Simulation summary

According to optB88-vdW, ZrNbZn6 (No. 123) has an electronic density of states near the Fermi level (within about 0.2 eV) of 0.521 states/eV per atom.
At the vdW-DF-cx level, Hf2ZrCN2 (No. 107) shows an electronic density of states near the Fermi level (within about 0.2 eV) of 0.245 states/eV per atom.
According to HSE, Co2CdGe2 (P-3m1) has an electronic density of states near the Fermi level (within about 0.2 eV) of 0.512 states/eV per atom, an elastic stiffness coefficient c11 of 99.26 GPa, an elastic stiffness coefficient c12 of 25.07 GPa, an elastic stiffness coefficient c13 of 169.6 GPa, an elastic stiffness coefficient c33 of 268.4 GPa and an elastic stiffness coefficient c44 of 24.43 GPa.
At the GGA-PBEsol level, Heusler Co2MnGa (uniaxially strained by +3% along [111]) shows an electronic density of states near the Fermi level (within about 0.2 eV) of 0.580 states/eV per atom, a Fermi-surface average of v_F of 1.890 10⁵ m/s, a spin polarization near the Fermi level of 72.49 %, a largest on-site spin moment of 2.670 μB, a total energy per atom referenced to zero strain of 11.07 meV/atom and an applied uniaxial stress (σ > 0 for tension) of 10.13 GPa. In experiments on unstrained Co2MnGa (L21, Fm-3m), the ordered moment is 3 μB (for Mn).
According to DFT-LDA, GaGeSbSe4 (R3m) (on the lattice of ScGeSbSe4) has an electronic density of states near the Fermi level (within about 0.2 eV) of 0.164 states/eV per atom.
At the r2SCAN+rVV10 level, Nb2PdSi2 (No. 71) (uniaxially strained by +0.75% along [100]) shows an electronic density of states near the Fermi level (within about 0.2 eV) of 0.301 states/eV per atom, a total energy per atom referenced to zero strain of 0.601 meV/atom and an applied uniaxial stress (σ > 0 for tension) of 1.777 GPa.
According to rSCAN, CaLa (No. 187) has an electronic density of states near the Fermi level (within about 0.2 eV) of 1.474 states/eV per atom and a Fermi-surface average of v_F of 2.583 10⁵ m/s.
At the vdW-DF-C09 level, HfNi2P2 (No. 164) (remark: doubtful: the average over energy may be far from the value at the Fermi level itself, and can even change the other way) shows an electronic density of states near the Fermi level (within about 0.2 eV) of 0.742 states/eV per atom.
At the GGA-PBEsol level, HfPtNi2 (No. 123) (in the HfPtPd2 lattice) shows an electronic density of states near the Fermi level (within about 0.2 eV) of 0.394 states/eV per atom, a Fermi-surface average of v_F of 2.176 10⁵ m/s and a largest on-site spin moment of 0.000 μB.
According to TPSS, Mg2Ge3 (No. 58) has an electronic density of states near the Fermi level (within about 0.2 eV) of 0.344 states/eV per atom.
At the OFR2 level, Al4N3P (No. 156) (P = 6 GPa) shows an electronic density of states near the Fermi level (within about 0.2 eV) of 0.049 states/eV per atom.
At the vdW-DF3-opt2 level, MAX-phase Zr2InN (biaxially strained by +2% in the (11-20) plane) shows an electronic density of states near the Fermi level (within about 0.2 eV) of 0.426 states/eV per atom.